First-principles data

1. gaseous Ta(OMe)4, name: tetramethoxotantalum: ωB97X-D3(BJ) shortest distance from the central tantalum atom to a ligand oxygen atom 1.899 Å, longest Ta(center)–O(ligand) distance 1.915 Å, smallest O–Ta–O bond angle 92 °, largest ∠O–Ta–O 148 °